Computed values

Formula; Space group; Case; Method; Threshold energy for strong absorption (10 per micrometer) [eV]; Reflectance at 589 nm [%]; n at 589 nm; 589 nm extinction coefficient; n at 193 nm; 193 nm extinction coefficient; experiment
SeO2; P42/mbc; -; MGGAC; 4.727; 11.89; 2.053; 0.000; 1.960; 1.338; refractive index = 1.76 (at 589 nm)
monoclinic TiZrBaO5; #15; -; HSE06; 5.749; 10.67; 1.970; 0.000; 2.635; 0.819; -
monoclinic potassium cyanide; #9; at 0.5 GPa; DD-PBE0; 10.70; 3.047; 1.423; 0.000; 1.492; 0.000; KCN (cubic, Fm-3m) at ambient pressure: refractive index = 1.41 (at 589 nm)
beta-beryllia; -; +3% biaxial strain in the (100) plane, other dimensions held; DD-RSH-CAM; 11.23; 4.888; 1.568; 0.000; 1.634; 0.000; unstrained BeO (hexagonal, P63mc): refractive index = 1.72 (at 589 nm)
orthorhombic RhAsS; #31; on the lattice of CoAsS; PBEsol; 1.550; 45.58; 4.823; 1.243; 2.032; 2.483; -
monoclinic SnSeO5; #15; -; r2SCAN; 4.120; 9.867; 1.916; 0.000; 2.024; 0.574; -
Bi2InO4F; C2/m; +0.8% biaxial strain in the (001) plane; PBEsol; 3.276; 21.41; 2.722; 0.002; 2.111; 1.670; -
Xe; Im-3m; -; HISS; 8.451; 4.046; 1.504; 0.000; 1.670; 0.000; Xe (solid, Fm-3m): refractive index = 1.49 (40 K)
LiBa4Nb3O12; Im-3m; -; GW (G0W0@r2SCAN); 4.474; 13.78; 2.180; 0.000; 2.628; 1.369; -
rhombohedral GaCrCo2O6; #146; +1.6% biaxial strain in the (0001) plane, other dimensions held; HSE03; 2.670; 32.46; 3.648; 0.000; 2.335; 1.475; -
rhombohedral ordered Zr0.5Ti0.5PdSi; #160; +2.4% biaxial strain in the (11-20) plane; r2SCAN; 1.564; 56.56; 5.522; 2.883; 1.604; 2.691; -
orthorhombic Cu2BeGeS4; #40; -; B3PW91; 2.794; 22.74; 2.823; 0.000; 3.008; 1.250; -
orthorhombic InB3N2P2; #25; +3% biaxial strain in the (010) plane, other dimensions held; rev-vdW-DF2; 0.937; 35.40; 3.022; 1.592; 3.096; 2.225; -
tetragonal YNbO4; I41/a; -2% biaxial strain in the (001) plane; PBEsol; 4.335; 16.98; 2.402; 0.000; 2.636; 0.975; -
Cu2CdSiS4; I-42m; -; AK13; 3.040; 21.28; 2.712; 0.036; 2.299; 1.332; -
tetragonal Nb2ZrCaO8; #119; +4.5% shear strain between [110] and [001]; r2SCAN; 4.733; 13.53; 2.163; 0.000; 2.486; 1.099; -